{"compound": "BaSrLaRuO6", "space_group": "R3", "method": "r2SCAN meta-GGA", "remark": "not the ground state; doubtful: two programs disagree under PBEsol", "maximum spin magnetic moment on a single atom [Bohr magnetons]": 1.824}